DFT results

The reaction H(surface) + HBr(g) → Br(surface) + H2(g) on partially Br-substituted Si(100)-(2×1):H (one H per dimer atom, 3.4 H nm⁻² exchanged for Br) (1.18 nm² surface cell) was studied in RPBE//r2SCAN+rVV10 (remark: r2SCAN+rVV10 missed its lab check on metals), where its mean reaction energy (from zero up to this coverage) equals -0.68 eV and its mean reaction energy (from 1.7 per nm² up to this coverage) equals -0.67 eV. Within r2SCAN+rVV10, a free-standing ZrO₂ slab (parent phase: polar orthorhombic Pca21, orientation: (011), cation layers: 4) (polar axis: c, adsorbates: none, face labels: as-cut polarization) (remark: not checked against measurements; the film left that phase as it relaxed, and what it became depends on the search) is found to have a mean bond length of O bound to 3 cations (at the polarization's positive face) of 2.15 Å and a mean Bader charge of O bound to 3 cations (at the polarization's positive face) of -1.31 e. Within CCSD(T)//ωB97X-D3(BJ), the gas-phase ion-pair formation e⁻ + HfCl(OMe)2 → Hf(OMe)2⁺ + Cl⁻ + e⁻ (remark: not checked against measurements) is found to have a thermochemical threshold energy at 0 K of 7.79 eV. Within DFT (PBEsol), perovskite GdScO3 ((001) film at 0% biaxial strain, space group Pnma, pseudocubic axes a ≤ b) (remark: the same calculation in PBEsol on the r2SCAN+rVV10 structure missed its lab check; functionals give different space groups) is found to have an optical permittivity along a of 4.93, an optical permittivity along b of 4.66 and an optical permittivity along c of 4.93. Within DLPNO-CCSD(T)/CBS//B3LYP-D4 plus ωB97M-V/SMD solvation, the aq. reaction producing P(O)(OH)₂(OGeF₃) + Ge(OH)₄ from H₃PO₄ + Ge(OH)₃(OGeF₃) (non-ionized species at 1 mol·L⁻¹ in pure water, solvent not modeled explicitly) (remark: checked against only a few measurements) is found to have a Gibbs energy of reaction at 25 °C of 15.6 kJ/mol. Within transition-state theory on HSE06-D3(BJ)//r2SCAN+rVV10, butanethiol adsorbed on amorphous Ta₂O₅ surface bearing 4.7 OH groups per nm² (10 Pa gas pressure, 1.27 nm² cell) (remark: not checked against measurements; one patch of a glass that a learned potential made; the slab has a lower form) is found to have a log10 of the equilibrium fractional coverage by the intact molecule, ignoring reactions (250 °C) of -1.7. the elementary step Al(CH₃)₂Cl₂* + * → Al(CH₃)₂Cl* + Cl* on RuAl(100) with Al termination was studied in RPBE//rev-vdW-DF2 (remark: this method puts whole depositions too far uphill), where its reaction energy (each species adsorbed separately) equals -0.40 eV. Within hybrid DFT (HSE06), orthorhombic Al₆Re (Cmcm, no. 63) (r²SCAN geometry, b < a < c setting) is found to have a mean Fermi velocity of 6.78 ×10⁵ m/s. Within PBE0-D3(BJ)//ωB97X-D3(BJ), dissociative electron attachment to gas-phase (ZnCl₂)2 yielding ZnCl₂⁻ and ZnCl₂ (remark: not checked against measurements) is found to have a thermochemical threshold energy at 0 K of -0.22 eV. Within harmonic transition-state theory on rev-vdW-DF2, hydrogen transfer from CH₃CH₂CH₂C* to the Sc/Si-terminated ScSi(010) surface (c < a < b axis convention) to give CH₃CH₂CHC* and H* (remark: this method missed its lab check on barriers; the program warned about an electronic state) is found to have a log10 of the forward rate constant in s⁻¹ (200 °C) of 6.8, a log10 of the forward rate constant in s⁻¹ (300 °C) of 8.0, a log10 of the forward rate constant in s⁻¹ (400 °C) of 8.8 and a log10 of the backward rate constant in s⁻¹ (300 °C, per site at unit coverages) of 5.9. Within LAK on r2SCAN geometries, an O atom (bonded to 1 In and 3 Zn at 1.95 to 2.17 Å) in amorphous In-Zn-O with In:Zn = 1:3 (non-defective cell, melt-quench realization 1) (remark: such values missed their lab check; a learned potential made the glass) is found to have a quadrupole coupling C_Q of ¹⁷O of -1.26 MHz. Within r2SCAN-D4/SMD//B3LYP-D4 with no outer waters, the aqueous conversion of [Ce(C3H3O4)(OH)(H2O)6]²⁺ (square antiprismatic, singlet, ligand bound by 1 carboxyl O, protonated at carboxyl O) to [Ce(C3H3O4)(OH)(H2O)6]²⁺ (tricapped trigonal prismatic, singlet, ligand bound by 2 carboxyl O, protonated at carboxyl O) (ligand, in any protonation state: malonate) (remark: not checked against measurements) is found to have a standard Gibbs energy change at 25 °C of 2.6 kJ/mol. Within DD-RSH-CAM, interstitial Cu in rhombohedral bismuth telluride is found to have a distance from the Cu atom to its nearest neighbour, Te (charge +1) of 2.59 Å. the gas-phase dissociation MnOF2 → MnF2 + O was studied in PBE0-D3(BJ)//ωB97X-D3(BJ) (remark: not checked against measurements; the double hybrid and the other functionals disagree), where its bond dissociation energy at 0 K equals 2.53 eV. Within r2SCAN+rVV10, hydroxylated monoclinic HfO₂(1̄11) (2.3 terminal OH and 2.3 bridging OH per nm²) with adsorbed MoCl₅ (undissociated, 0.76 molecules/nm²) (remark: partly dissociated, with a bond stretched by over 18%; a bond of the surface opens) is found to have a shortest bond from adsorbate Cl to surface Hf of 2.69 Å, a shortest bond from adsorbate Mo to surface O of 1.74 Å, a shortest hydrogen bond (O-H···Cl, from the surface's H to the acceptor) of 2.55 Å and a largest change in Mo-Cl bond length on adsorption of 0.489 Å. Within r2SCAN ΔSCF on r2SCAN+rVV10 geometries, a C atom (in C2H8N, which has no bond to the surface; bonded to 3 H and N; one of 2 alike) of reacted HNMe2 (turned into C2H8N (with H from the slab, with no bond to the surface)) on TiN(111), with a full layer of O in the places of the next N, and H on one O in three (coverage 1.08 per nm²) (remark: not checked against measurements; an idealized termination; other products may be lower) is found to have an initial-state part of the C 1s shift (relative to C bonded to 3 H and N in gaseous HNMe2, after adding the adsorbate-free surface's work function) of 1.75 eV. Interstitial Co in beta-silicon carbide was studied in DFT (r2SCAN) (remark: a lower state may be missing), where its local moment on the Co atom (charge +1, in its PAW sphere) equals 1.34 μB and its local moment on the Co atom (charge 0, in its PAW sphere) equals 0.74 μB. Within r2SCAN+rVV10, an orthorhombic (Pca2_1) Hf₀.₅Zr₀.₅O₂(001) ferroelectric capacitor with Mo(110) electrodes at zero bias (8 cation planes thick, ordered alloy, bcc Mo strained to fit the film, abrupt single-domain model, polarization counted from cubic fluorite, with La in place of all the outermost cations and 1/2 O removed for each outermost cation at its top interface) (remark: not checked against measurements; such voltages were far off in lab checks, mostly with the wrong sign) is found to have a built-in voltage (top electron barrier minus bottom, at zero displacement field) of 0.38 V. Within DFT (r2SCAN), a C-for-O substitution next to a Cl-for-O substitution in α-aluminum oxide (R3̄c, no. 167) (charge +1, atom: Al with 3 O at 1.74 to 1.80 Å, 1 C at 2.03 Å and 1 Cl at 2.16 Å, 2.0 Å from the defect) is found to have a Bader charge of Al (ground state) of 2.46 e and a change in the Bader charge of Al (from the perfect crystal) of -0.05 e. Within transition-state theory on rev-vdW-DF2//r2SCAN+rVV10, methylsilane adsorbed on bare Ge(100), with buckled dimers (p(2×2)) (1.28 nm² cell) (remark: this method missed its lab check on desorption) is found to have a Arrhenius activation energy of molecular desorption (250 °C) of 0.32 eV, a log10 of the rate constant of molecular desorption in s⁻¹ (150 °C) of 11.6, a log10 of the rate constant of molecular desorption in s⁻¹ (250 °C) of 12.4, a log10 of the rate constant of molecular desorption in s⁻¹ (350 °C) of 12.9 and a log10 of the rate constant of molecular desorption in s⁻¹ (450 °C) of 13.2. Within PBE0-D3(BJ) on r2SCAN+rVV10 geometries, the reaction Si-N + HF → Si-F + H-N of one molecule with one Si-N bond in vitreous Si₄O₅N₂ (attack on the Si of an SiN4 unit at one 1.62 Å bond chosen for a low saddle point, leaving N shared by 2 Si with a bridging angle of 142°) (remark: a learned potential made the glass; the attacked bond doesn't fully break) is found to have a computed gap of the cell at Γ (at the transition state) of 6.56 eV and a computed gap of the cell at Γ (in the product) of 6.42 eV. The etch step *ReO3 + *F → ReO3F(g) (the Re is an adatom, and takes F from the terrace) on Re(0001) with 1.0×10¹⁴ F/cm² on its terrace (1.05 nm² surface cell) was studied in r2SCAN+rVV10, where its Re-F distance at the transition state (a bond that the reaction forms) equals 2.33 Å, its Re-F distance at the transition state (a bond that the reaction breaks, shorter of two) equals 2.84 Å, its Re-F distance at the transition state (a bond that the reaction breaks, longer of two) equals 3.41 Å and its lower bound on the transition state's imaginary frequency equals 105 cm-1. Cl⁻ production by DEA to gas-phase MoCl₂(CO) with MoCl(CO) as the neutral fragment was studied in r2SCAN-D4//ωB97X-D3(BJ) (remark: not checked against measurements; a ground state's spin is unsure), where its thermochemical threshold energy at 0 K equals 0.03 eV. Within DFT-LDA, polar orthorhombic (Pca21) ZrO₂ with Gd on 6.25% of the cation sites and Ta on 6.25% of the cation sites (zero stress, one Zr₂₈Gd₂Ta₂O₆₄ SQS supercell, coherent switching path through the t-phase) (remark: not checked against measurements; probably an upper bound) is found to have a switching barrier of 30.9 meV per formula unit. pseudomorphic Au on TiN(111), with a full layer of O in the places of the next N was studied in RPBE (remark: the same calculation in r2SCAN+rVV10 missed its lab check on wetting; a layer relaxed to another structure in this method; an idealized termination), where its energy per atom to add monolayer 1 from the unstrained bulk metal (negative if it wets) equals 0.33 eV, its energy per atom to add monolayer 2 from the unstrained bulk metal equals 0.18 eV, its energy per atom to add monolayer 3 from the unstrained bulk metal equals 0.06 eV, its change in surface energy from the first monolayer, against the bulk metal equals 0.68 J/m² and its binding energy per atom of the first monolayer against free atoms (positive if bound) equals 2.13 eV. Within rev-vdW-DF2, Ir(CH2CHCH)(CO)3 adsorbed on Al/Ir-terminated IrAl(110) is found to have a longest C-O bond length within the adsorbate of 1.19 Å. Within r2SCAN+rVV10//rev-vdW-DF2, solid Al(iPr-guan)3 (molecular crystal, space group P-1, 2 formula units per primitive cell, hypothetical packing copied from the In analogue) (remark: the same calculation in rev-vdW-DF2 missed its lab check on differences between like compounds) is found to have a static sublimation energy (no vibrations) of 157.0 kJ/mol and a sublimation enthalpy at 298 K of 153.5 kJ/mol. Within harmonic transition-state theory on RPBE//rev-vdW-DF2, *HCOOH → *CHOH + *O on Mo(110) predosed with fluorine to 10.7 atoms nm⁻² (surface cell area 1.12 nm²) (remark: the layer rearranges into a higher form than its reference, and a lower one may exist; the layer has a lower arrangement that the search missed; the barrier may be far too high, as the top wasn't joined to the reactant; no saddle, as the path falls straight to the products) is found to have a log10 of the forward rate constant in s⁻¹ (200 °C) of 8.2, a log10 of the forward rate constant in s⁻¹ (300 °C) of 9.0, a log10 of the forward rate constant in s⁻¹ (400 °C) of 9.6 and a log10 of the backward rate constant in s⁻¹ (300 °C, per site at unit coverages) of -0.3. Within ωB97M-V/SMD//B3LYP-D4, the aqueous cleavage of the Si-N bond of Si(NH2)2-NH in the ring Si(NH2)2NH(SiH2NH) (a cluster model of silicon nitride) by acid hydrolysis with H3O⁺ (3 further explicit waters, etchant at 1 mol/L, associative path) (remark: this method missed its lab check) is found to have an electronic energy of the third intermediate relative to the separated reactants (adduct) of -150.2 kJ/mol, an electronic energy of the fourth transition state relative to the separated reactants (2 H transfers) of -119.1 kJ/mol, an electronic energy of the fourth intermediate relative to the separated reactants (adduct) of -182.0 kJ/mol, an electronic energy of the fifth transition state relative to the separated reactants (Si-N breaks) of -176.3 kJ/mol and an electronic energy of the product complex relative to the separated reactants of -252.6 kJ/mol. Within r2SCAN+rVV10, single Sb atom on freestanding 1H-MoS₂ monolayer with two adjacent S vacancies in the top S layer (landing site when arriving from above, periodic 79-atom sheet) is found to have a highest filled level relative to the vacuum (on the atom's side) of -5.97 eV and a lowest empty level relative to the vacuum (on the atom's side) of -5.59 eV. Within DFT (r2SCAN), Ni in hcp Ru at the symmetric tilt grain boundary with boundary plane (101̄2) and rotation axis [12̄10] (lowest-energy site, one solute atom per 0.69 nm²) is found to have a shortest Ni-Ru distance from the solute of 2.51 Å, a Bader charge of the Ni solute of -0.02 e, a Hirshfeld magnetic moment of the Ni solute of 0.00 μB and a Voronoi volume of the Ni solute of 12.5 Å³. Within LAK on r2SCAN geometries, an O atom (bonded to 4 In; 2.81 Å from the defect) at interstitial H (charge +1; as a hydroxyl; nearest metals In at 2.5 Å, In at 2.7 Å, In at 2.7 Å, In at 2.9 Å and In at 3.2 Å) in amorphous In-Ga oxide (In:Ga = 3:1) (remark: such values missed their lab check; a learned potential made the glass) is found to have a quadrupole coupling C_Q of ¹⁷O of 3.70 MHz.